crystal & case & theory & remark & result \\
\hline
N in a subsurface interstitial site below the mixed Si–Ti terminated (131) face of C54-phase TiSi$_{2}$ & axes a < b < c, the most weakly bound atom of an adsorbed layer of 5.4 N atoms/nm² (4 per cell), with the others left on the surface, most stable site 2.15 to 4.3 Å deep & rev-vdW-DF2 & - & N height above the topmost atoms of the clean surface -3.17 Å; shortest d(N–Si) 1.74 Å; shortest d(N–Ti) 1.91 Å; distance d_N–N to the nearest neighbouring N of the overlayer 4.82 Å; partial charge on N from Bader analysis -2.07 e \\
the transition state for diffusion of N into the stepped Rh(211) surface & the most weakly bound atom of an adsorbed layer of 9.9 N atoms/nm² (7 per cell), with the others left on the surface, between its most stable site up to 2.15 Å deep and that 2.15 to 4.3 Å deep & rev-vdW-DF2 & a whole plane shifted sideways, so it may depend on the slab's size & N height above the topmost atoms of the clean surface -2.24 Å; shortest d(N–Rh) 1.82 Å; distance d_N–N to the nearest neighbouring N of the overlayer 3.71 Å; partial charge on N from Bader analysis -0.73 e \\
Sc-terminated ScSi(010) with subsurface interstitial N & b > a > c, N at 1.7 atoms nm⁻², most stable site, depth 2.15 to 4.3 Å & rev-vdW-DF2 & run without spin, though it may be magnetic & N height above the topmost atoms of the clean surface -3.21 Å; shortest d(N–Si) 1.93 Å; shortest d(N–Sc) 2.12 Å; partial charge on N from Bader analysis -1.83 e \\